Calculated properties

## gaseous Ti(C9H19O4Si2)2(OSiMe3)2 (C9H19O4Si2 has SMILES C[Si](C)(C)OC(=O)C=C([O-])O[Si](C)(C)C), from the solid, SG C2/c, 2 formula units in the primitive cell, packing transferred from the Zr analogue (hypothetical)
r2SCAN on an unrelaxed geometry taken from a crystal results
energy of the S = 1 state relative to the S = 0 state: 246 kJ/mol